- trigonal InGa2P2Bi [P3m1, no. 156], neutral Ga self-interstitial, supercell of 24 atoms: DFT-PBEsol maximum atomic displacement in the host lattice 1.909 Å
- hexagonal hafnium molybdenum tungsten nitride (Hf3Mo2WN6) [P-62m, no. 189]: DFT-PBE computed electronic band gap 0.0 eV
- Cd2SSe [R-3m], neutral S vacancy, 28-atom cell: DFT (r2SCAN) average outward movement of the atoms coordinating the defect site 0.193 Å, maximum atomic displacement in the host lattice 0.206 Å
- WReCo2P2 [Pmn21], (100) surface, 3.8 Å film: DFT-PBEsol (remark: doubtful: it includes the strain energy of another functional's geometry) surface energy 2.7 J m-2
- trigonal Pb3SnGe2P6 [P31m, no. 157]: PBE+D3 (remark: doubtful: it includes the strain energy of another functional's geometry) alloy formation enthalpy from the P3m1 parent compounds PbSnP2 and PbGeP2 -3.820 meV atom⁻¹
- orthorhombic WMo2 intermetallic [Cmcm, no. 63], (001) face, t_film = 11.1 Å: DFT (LDA) (remark: doubtful: it includes the strain energy of another functional's geometry) surface energy 3.5 J m-2
- tetragonal calcium nickel phosphide (CaNi2P2) [I4/mmm, no. 139], (100) face, t_film = 3.9 Å: DFT-PBE (remark: doubtful: it includes the strain energy of another functional's geometry) surface energy 1.1 J m-2
- MoSeTe [P63mc], P substituting for Te, 1 in 8: vdW-DF (remark: doubtful: the moment doesn't fit the electron count, so bands are partly filled on this k-mesh) total magnetic moment per cell 0.676 Bohr magnetons, maximum local spin moment 0.147 Bohr magnetons
- 3R-NbS2, 2D form, 3-layer-thick film: rev-vdW-DF2 E_vac − E_F 6.3 eV
- Hf2ZrS4Te2, neutral Zr antisite on the Hf site in a sheet, supercell of 36 atoms: DFT-PBE ionization energy 5.5 eV
- MnP-type PdGe: DFT-PBEsol N(E) within ~0.2 eV of E_F 0.290 states/eV per atom
- AuCu3-type LaSn3, (111) face, t_film = 13.7 Å: revPBE (remark: doubtful) N(E) within ~0.2 eV of E_F 0.535 states/eV per atom
- lithium aluminum fluoride (LiAlF4), (110)-oriented slab, approx. thickness 9 Å, Br instead of the outermost F: DFT-PBE CBM depth below vacuum 2.7 eV
- SrAg2 intermetallic, (110)-oriented slab, with a thickness of about 8 Å: DFT (r2SCAN) E_vac − E_F 3.2 eV
- β-Ga2O3 [C2/m, no. 12], neutral Ga vacancy (6-fold site), supercell of 30 atoms: DFT (r2SCAN) total magnetic moment per cell 3 Bohr magnetons, maximum local spin moment 0.685 Bohr magnetons
- monoclinic In2GaAs2Sb [Cm, no. 8], (010) face, t_film = 8.6 Å: DFT-PBEsol surface energy 0.5 J m-2